DFT results

DFT-LDA gives Pd$_{6}$Cu$_{2}$B (space group Fm$\bar{3}$m, #225) (+3% biaxial strain in the (001) plane) a theoretical bandgap energy of 0.00 eV.
evGW0@r²SCAN gives C$_{4}$H$_{6}$O$_{2}$ (space group P2$_{1}$/c, #14) (at 3 GPa) a theoretical bandgap energy of 8.83 eV.
hybrid DFT (HSE06) gives Mn$_{3}$Al (space group P6$_{3}$/mmc, #194) (on the lattice of Mn3Ga) a theoretical bandgap energy of 0.00 eV.
PBE0@PBE predicts that SnGe$_{3}$Se$_{3}$Te (space group Pm, #6) (-1.2% biaxial strain in the (001) plane) has a theoretical bandgap energy of 1.40 eV.
HSE12 predicts that NbW$_{2}$MoS$_{8}$ (space group P3m1, #156) has a theoretical bandgap energy of 0.00 eV.
hybrid DFT (HSE06) predicts that 4H-SiC (space group P6$_{3}$mc, #186) has a theoretical bandgap energy of 3.17 eV. As measured, SiC (P63mc) has a band gap of 3.26 eV (4H, 300 K).
hybrid DFT (HSE06) predicts that AuHg$_{4}$ (space group I4/mmm, #139) (on the lattice of AuAg4) has a theoretical bandgap energy of 0.00 eV.
MS1 gives Pt$_{2}$Si$_{3}$ (space group P6$_{3}$/mmc, #194) (+3% biaxial strain in the (10-10) plane, other dimensions held) a theoretical bandgap energy of 0.00 eV.
HSEsol predicts that VNi$_{3}$Se$_{4}$ (space group P$\bar{4}$2m, #111) (+2% biaxial strain in the (001) plane, other dimensions held) has a theoretical bandgap energy of 0.00 eV.
GW (G0W0@PBEsol) predicts that CuAgP$_{2}$O$_{4}$ (space group P1, #1) (on the lattice of CuAgAs2O4) has a theoretical bandgap energy of 4.25 eV.
DFT-LDA predicts that ZnSe (space group P6$_{3}$mc, #186) (started as P63mc (form 1)) has a theoretical bandgap energy of 1.04 eV. Experimentally, ZnSe (F-43m) has a band gap of 2.58 eV (298 K, direct).
hybrid DFT (HSE06) predicts that La$_{2}$Cd$_{6}$SiGe (space group Amm2, #38) has a theoretical bandgap energy of 0.00 eV.